DFT results

monoclinic IrTe<sub>5</sub> (C2/m), (010) surface plane, d<sub>slab</sub> = 10.2 Å
functional: LDA
mean density of states in a window of roughly ±0.2 eV centred on E<sub>F</sub>: 0.559 states/eV per atom

rhombohedral Ca<sub>2</sub>SCl<sub>2</sub> (R-3m)
functional: rev-vdW-DF2
modulus of rigidity (Hill average): 14.37 GPa
E<sub>VRH</sub>: 36.08 GPa
C<sub>11</sub>: 68.76 GPa
C<sub>12</sub>: 17.32 GPa
C<sub>13</sub>: 11.53 GPa

orthorhombic Ta<sub>3</sub>CuPd (Fmm2)
functional: LDA
remark: doubtful: it includes the strain energy of another functional's geometry
energy relative to the composition-weighted average of Ta<sub>3</sub>Pd<sub>2</sub> and Ta<sub>3</sub>Cu<sub>2</sub> in their I4/mmm forms: -22.82 meV atom⁻¹

In6Al3GaP2As8 (C2)
functional: HSE06
energy relative to the composition-weighted average of In<sub>3</sub>Al<sub>2</sub>PAs<sub>4</sub> and In<sub>3</sub>Ga<sub>2</sub>PAs<sub>4</sub> in their Imm2 forms: -1.021 meV atom⁻¹

SrY2S3 (P-3m1), Se substituting for S (next to 6 Y), 1 in 12
functional: HSE06
substitution energy E<sub>sub</sub>: 0.53 eV

rhombohedral ScHCl (R-3m)
functional: vdW-DF-C09
calculated electronic band gap: 0.00 eV

orthorhombic CsRbLi<sub>2</sub>Br<sub>4</sub> (Amm2), sulfur at the bromine position (site 2 of 3), 1 of 16 replaced
functional: HSE06
unit cell dimension a: 7.831 angstrom
length of lattice vector b: 4.431 angstrom
lattice constant c: 15.52 angstrom
average bond length at the dopant site (2 nearest neighbors): 2.500 angstrom
volume change per atom: -0.139 %

trigonal HfZrSe<sub>2</sub>Te<sub>2</sub> (P-3m1), neutral hafnium-on-zirconium antisite, calculated in a cell of 48 atoms
functional: r2SCAN+D3(BJ)
mean density of states in a window of roughly ±0.4 eV centred on E<sub>F</sub>: 0.150 states/eV per atom

Pb2SnS2Se (P-3m1), (11-20) surface, 8.4 Å film
functional: BEEF-vdW
ionization potential (IP): 4.69 eV

WPt3Cu2 (P4/mmm)
functional: LDA
remark: doubtful: it includes the strain energy of another functional's geometry
formation enthalpy: -0.20 eV/atom

scheelite-type BaWO4 (I41/a), Er substituting for W, 1 in 4
functional: HSE06
remark: doubtful
calculated max. energy gap near E<sub>F</sub>: 2.528 eV

tetragonal silver monochloride (AgCl) (P4<sub>2</sub>/mnm), (110) surface plane, d<sub>slab</sub> = 22.5 Å
functional: rVV10
remark: doubtful: it includes the strain energy of another functional's geometry
specific surface energy: 0.21 J/m²

monoclinic CsRb<sub>2</sub>Au<sub>3</sub>As<sub>2</sub> (C2/m)
functional: HSE06
onset of the high-absorption region (α ≥ 10/μm): 2.327 eV
reflectivity at 589 nm: 32.50 %
index of refraction n for 589 nm light: 3.631
k (589 nm): 0.270
index of refraction n for 193 nm light: 1.272
k (193 nm): 1.311

hexagonal Al<sub>3</sub>AsSb<sub>2</sub> (P6<sub>3</sub>mc)
functional: MGGAC
electron effective mass m*: 0.20 m₀

tetragonal SrAgGe<sub>3</sub> (I4mm)
functional: r2SCAN
formation enthalpy: -0.28 eV/atom

orthorhombic CuGe<sub>2</sub>As<sub>3</sub> (Imm2), (100) surface plane, d<sub>slab</sub> = 5.9 Å
functional: LDA
mean density of states in a window of roughly ±0.2 eV centred on E<sub>F</sub>: 0.409 states/eV per atom

tetragonal SrRuGa (P4/nmm), (101) surface plane, d<sub>slab</sub> = 15.1 Å
functional: r2SCAN
mean density of states in a window of roughly ±0.2 eV centred on E<sub>F</sub>: 0.511 states/eV per atom

Ba6Au3SbAs2 (Immm)
functional: PBEsol
shear sound speed (polycrystalline): 1.711 km s⁻¹
θ<sub>D</sub> from elastic constants: 180.3 K

trigonal Ta<sub>3</sub>V<sub>8</sub>Au (P3m1), neutral missing tantalum atom (next to 4 Ta and 12 V), calculated in a cell of 36 atoms
functional: PBEsol
mean density of states in a window of roughly ±0.4 eV centred on E<sub>F</sub>: 1.154 states/eV per atom

TiTe2 (P63mc), sheet, 2 layers
functional: TM
mean density of states in a window of roughly ±0.2 eV centred on E<sub>F</sub>: 0.451 states/eV per atom

MnPt5 (C2/m), neutral Mn-on-Pt antisite (site 3 of 3), 36-atom cell, Mn-rich
functional: LDA
remark: doubtful: it includes the strain energy of another functional's geometry
defect formation enthalpy ΔH<sub>f</sub>: -0.52 eV

monoclinic Nb<sub>2</sub>RuTe<sub>4</sub> (C2/m)
functional: HSE06
calculated electronic band gap: 0.00 eV

rhombohedral Nb<sub>3</sub>MoS<sub>7</sub>Se (R3m), neutral selenium self-interstitial, 36-atom simulation cell, with respect to the elemental phases
functional: LDA
remark: doubtful: it includes the strain energy of another functional's geometry
defect formation enthalpy ΔH<sub>f</sub>: 1.27 eV

wolframite-type gallium orthoniobate
functional: PBEsol
total (electronic + ionic) dielectric constant: 26.1